Simulation summary

Crystal  System  Theory  Remark  Smallest Sn-Sn separation within the cluster [Å]  Shortest distance to a surface H atom [Å]  Overall charge state of the cluster from Bader charge analysis [e]  ms of the cluster (Hirshfeld, net) [Bohr magnetons]  Adhesion energy of the cluster to the support, without cluster relaxation energy (positive = attractive) [eV]
5-atom Sn cluster adsorbed on H-passivated Si(100)-2×1, one H bonded to every dimer atom  lowest-energy flat-lying configuration  r²SCAN+rVV10  the flat form isn't level  2.83  2.70  0.12  2.0  0.54